Calculated properties

PBE predicts that rhombohedral CoAlO3 (R-3) (remark: doubtful) has a hole mass (harmonic mean over directions) of 4.062 m_e.
PBE+D3(BJ) gives GaAlAs2 (P3m1) (at 0.5 GPa) a hole mass (harmonic mean over directions) of 0.175 m_e.
r2SCAN gives rock salt strontium monosulfide (Fm-3m) a hole mass (harmonic mean over directions) of 0.564 m_e.
PBEsol gives cubic perovskite PbSnO3 (Pm-3m) (remark: doubtful) a hole mass (harmonic mean over directions) of 1.453 m_e.
rSCAN predicts that orthorhombic Sb2WO6 (Aea2) (+4.5% (010) biaxial strain) (remark: doubtful) has a hole mass (harmonic mean over directions) of 2.757 m_e, an energy relative to the unstrained cell of 2.289 meV/atom and a mean in-plane stress, positive in tension of -2.091 GPa.
PBEsol+U predicts that a sheet of CaH2O2 has a hole mass (harmonic mean over directions) of 1.252 m_e.
PBE gives rhombohedral InAlO3 (R32) (remark: doubtful) a hole mass (harmonic mean over directions) of 1.818 m_e.
LAK predicts that a sheet of GeSe has a hole mass (harmonic mean over directions) of 0.289 m_e.